Computed values

- (010)-oriented Sc₄BBr₃Cl₂ surface (#12), 5.4 Å film: MACE-MPA-0 (machine-learned potential) surface energy 0.7 J/m²
- (100)-oriented SrCa₂Pd₂ surface (#127), 15.8 Å film: HSE06 work function 2.9 eV
- Au₃In₄Sn₂ (#119), neutral C interstitial, 45-atom cell, from the pure elements: r2SCAN+SOC (remark: doubtful: it includes the strain energy of another functional's geometry) defect formation energy 3.8 eV
- K₂MnGeF₆ (#148), Al substituting for Ge, 1 in 4: HSE06 (remark: doubtful) calculated gap between filled and empty levels 0.000 eV, net spin moment of the cell 19 μB
- Ir₄BiAs₃S₄ (#146): r2SCAN energy of formation -0.6 eV per atom
- PbZrO3 (P21/c), (001) surface, 11.3 Å film: HSE06 ionization potential 6.3 eV
- Ta₂MoGa₂ (#127): BLYP density of states within about 0.4 eV of the Fermi level 0.388 states/eV per atom
- Ga4Al4P7As (Cm), Si substituting for P (site 6 of 7), 1 in 21: PET-OMAD-S (machine-learned potential) substitution energy 2.1 eV
- K₂HgTe₂ (#72), Sb substituting for Te, 1 in 12: PBEsol net spin moment of the cell 1 μB, largest spin moment on one atom 0.342 μB
- CoNiSi (#62): HSE06 density of states within about 0.4 eV of the Fermi level 0.531 states/eV per atom
- Mo4InGeC2 (P-6m2): r2SCAN density of states within about 0.4 eV of the Fermi level 0.556 states/eV per atom
- NiCo₂O₄ (#141), neutral Co on the Ni site, 28-atom cell: HSE06 net spin moment of the cell 9 μB, largest spin moment on one atom 2.633 μB
- InSn₃ (#139), Pb substituting for In, 1 in 8: PBEsol (remark: doubtful) density of states within about 0.4 eV of the Fermi level 0.472 states/eV per atom
- (100)-oriented W₂P₃ surface (#12), 10.4 Å film: PBEsol calculated band gap 0.0 eV
- (112̄0)-oriented Pt₃Cu₄ surface (#160), 5.3 Å film: HSE06 (remark: doubtful: it includes the strain energy of another functional's geometry) surface energy 1.9 J/m²
- Zr2TiN (Immm), (010) surface, 8.1 Å film: HSE06 (remark: doubtful: it includes the strain energy of another functional's geometry) surface energy 2.0 J/m²
- Sc₄Ir₂Pt (#166), neutral Ir vacancy, 28-atom cell, from the pure elements: r2SCAN defect formation energy 3.1 eV
- CdHg₃Zn₄S₈ (#156), Ga substituting for Zn (site 2 of 4), 1 in 12: HSE06 (remark: doubtful: it includes the strain energy of another functional's geometry) substitution energy 1.5 eV
- ZrIn₂Ga (#139), neutral Zr on the In site, 36-atom cell, from the pure elements: HSE06 (remark: doubtful: it includes the strain energy of another functional's geometry) defect formation energy 0.8 eV
- (112̄0)-oriented BaCa₂Zn₂Ga₂ surface (#166), 4.5 Å film: HSE06 (remark: doubtful: it includes the strain energy of another functional's geometry) surface energy 0.6 J/m²
- Cs₂OsZnC₆N₆ (#225), Rh substituting for Os, 1 in 4: DD-r2SCANH calculated widest gap near the Fermi level 3.496 eV, calculated gap between filled and empty levels 3.080 eV, net spin moment of the cell 1 μB, largest spin moment on one atom 0.652 μB
- SrSnS₃ (#148), Sb substituting for Sn, 1 in 6: LDA (remark: doubtful: it includes the strain energy of another functional's geometry) substitution energy 1.0 eV
- CdSe (#225), S substituting for Se, 1 in 27: r2SCAN+D3(BJ) substitution energy -0.2 eV
- La2Pd2Sn, (100) film, about 12 Å thick (on the ordered crystal's own axes), with Lu for the outermost La: r2SCAN work function 3.4 eV
- (001)-oriented Y₃Ge₂Si₂ surface (#12), 20.0 Å film: HSE06 (remark: doubtful: it includes the strain energy of another functional's geometry) surface energy 1.0 J/m²
- SrScPd₂Al (#119): MACE-MPA-0 (machine-learned potential) volume 22 Å³ per atom
- (100)-oriented La₂Ag₂O₅ surface (#12), 6.1 Å film: r2SCAN density of states within about 0.2 eV of the Fermi level 0.274 states/eV per atom
- Tl₂SeI₄ (#139): PET-MAD-S 1.6 (machine-learned potential) shear modulus (Hill average) 6.96 GPa, Young's modulus (Hill average) 17.54 GPa, elastic constant C11 25.17 GPa, elastic constant C12 7.32 GPa, elastic constant C13 6.22 GPa, elastic constant C33 20.44 GPa
- La₃MnAlS₇ (#173): HSE06 (remark: not the ground state) lattice constant a 10.22 Å, lattice constant c 6.111 Å [measured: a = 10.224, c = 6.02 Å]
- SrRu₂Ga₅ (#12): rVV10 density of states within about 0.4 eV of the Fermi level 0.540 states/eV per atom
- Sc2Ag2C (R-3m), (10-11) surface, 11.2 Å film: PBEsol density of states within about 0.2 eV of the Fermi level 0.644 states/eV per atom
- Mg4La2PtPd (Amm2), Y substituting for La (next to 10 Mg and 3 Pd), 1 in 6: r2SCAN substitution energy 0.1 eV